According to r2SCAN+U, tetragonal ZnMn$_2$O$_4$ (No. 141) has a lead of parallel spins over the best other order of -44 meV per magnetic atom.

At the r²SCAN level, monoclinic Cu$_2$(AsO$_4$)F (No. 15) shows a lead of parallel spins over the best other order of -16 meV per magnetic atom.

At the r2SCAN+U level, monoclinic Ba$_3$Fe$_4$MoO$_{12}$ (No. 5) shows a lead of parallel spins over the best other order of -316 meV per magnetic atom.

At the r2SCAN+U level, CoTaO4 (#109) shows a lead of parallel spins over the best other order of -74 meV per magnetic atom.

According to r²SCAN, orthorhombic TaMn$_6$Ir$_6$ (No. 65) has a lead of parallel spins over the best other order of -384 meV per magnetic atom.

At the r2SCAN+U level, MgFeMo2O8 (P2) shows a lead of parallel spins over the best other order of -3 meV per magnetic atom.

According to r²SCAN, Mn2Ir2Al (I4/mmm) has a lead of parallel spins over the best other order of -346 meV per magnetic atom.

According to r²SCAN, tetragonal UCo$_2$P$_2$ (No. 139) has a lead of parallel spins over the best other order of -28 meV per magnetic atom.

At the r2SCAN+U level, K14Co8O23 (Cm) shows a lead of parallel spins over the best other order of -252 meV per magnetic atom.

According to r2SCAN+rVV10, trigonal MnBr$_2$ (No. 164) has a lead of parallel spins over the best other order of -3 meV per magnetic atom.

According to r²SCAN, orthorhombic Mn$_2$C (No. 58) has a lead of parallel spins over the best other order of 75 meV per magnetic atom.

According to r2SCAN+U, rhombohedral Mn$_{15}$CrO$_{24}$ (No. 148) has a lead of parallel spins over the best other order of 7.2 meV per magnetic atom.

At the r2SCAN+U level, Mn2FeOF5 (P-421m) shows a lead of parallel spins over the best other order of -82 meV per magnetic atom.

At the r2SCAN+U level, monoclinic LiNiVF$_7$ (No. 5) shows a lead of parallel spins over the best other order of -5 meV per magnetic atom.

According to r2SCAN+U, monoclinic LiNiF$_4$ (No. 5) (remark: the magnetic order is undecided) has a lead of parallel spins over the best other order of -0.4 meV per magnetic atom.

According to r²SCAN, barium ferromolybdate (Ba2FeMoO6) (P4/mmm, no. 123) (remark: the magnetic order is undecided) has a lead of parallel spins over the best other order of 0.0 meV per magnetic atom.

According to GGA-PBE, hexagonal Fe$_6$Si$_2$P (No. 189) has a lead of parallel spins over the best other order of 79 meV per magnetic atom.

At the r2SCAN+U level, monoclinic MnV$_2$O$_5$ (No. 15) shows a lead of parallel spins over the best other order of -34 meV per magnetic atom.

At the r2SCAN+rVV10 level, NaMnCd3P3 (R3m) shows a lead of parallel spins over the best other order of -338 meV per magnetic atom.

At the r2SCAN+U+rVV10 level, orthorhombic ordered K$_{0.5}$Na$_{0.5}$MnO$_2$ (No. 31) shows a lead of parallel spins over the best other order of -62 meV per magnetic atom.

At the r2SCAN+rVV10 level, rhombohedral NiTeO$_3$ (No. 148) shows a lead of parallel spins over the best other order of -18 meV per magnetic atom.

At the r2SCAN+U level, tetragonal CrAsO$_4$ (No. 109) shows a lead of parallel spins over the best other order of -12.4 meV per magnetic atom.

According to r2SCAN+U, rhombohedral ScMoO$_3$ (No. 161) has a lead of parallel spins over the best other order of -38 meV per magnetic atom.

At the r²SCAN level, SrCdOsO5 (C2/c) shows a lead of parallel spins over the best other order of -52 meV per magnetic atom.